{"formula": "stepped silicon (001)-(2×1) surface, rebonded SB edge structure, all other surface sites capped by H", "case": "reaction SbH3(g) → SbH2* + H* (dissociative adsorption) at the two atoms of the upper terrace's last dimer (bare Si and bare Si), 4.73 nm² cell", "xc": "HSE06-D3(BJ)//r2SCAN+rVV10 with a ωB97M-V cluster correction", "remark": "r2SCAN+rVV10 missed its lab check on barriers; a barrierless path may exist; a lower path may exist", "ΔE‡ (from the adsorbed state) [eV]": 0.18, "transition state energy with respect to the isolated reactants [eV]": -0.18, "barrier for the reverse reaction [eV]": 2.58, "overall activation energy, largest rise from any state to a later one [eV]": 0.18}
{"formula": "α-cristobalite SiO2(101) at a surface fluorine density of 4.9 nm⁻²", "case": "ligand transfer F* + SnCl2 → Cl* + SnFCl, which hands Cl to a top Si atom (originally bonded to 3 O and 1 F), 1.63 nm² cell", "xc": "HSE06-D3(BJ)//r2SCAN+rVV10", "remark": "r2SCAN+rVV10 missed its lab check on barriers; a lower path may exist", "barrier height measured from the adsorbed state [eV]": 1.28, "TS energy relative to separated reactants [eV]": 0.69, "transition-state energy relative to the adsorbed products [eV]": 0.52, "overall barrier including desorption (largest rise from any state to a later one) [eV]": 1.35}
{"formula": "clean Ge(001)-(2×1)", "case": "reaction Ga(C2H5)3(g) → Ga(C2H5)2* + C2H5* (dissociative adsorption; the two halves go to the two atoms of one dimer) at whichever two nearby dimer atoms give the lowest path (bare Ge and bare Ge), 2.56 nm² cell", "xc": "r2SCAN+rVV10", "remark": "this method missed its lab check on barriers; no saddle was found; the barrier from the intact adsorbed state is unknown", "reaction barrier referenced to the starting point of the path [eV]": 0.00}